Computed values

When Ge substituting for In, with H added, near the a-HfO2/a-In2O3 interface (3.1 Å into the amorphous In2O3 from interface 1) is calculated with HISS (remark: one site in one model; the same calculation in HSE06 missed its lab check), the E(+4/+2) − EV, with EV of amorphous In2O3 is 1.94 eV.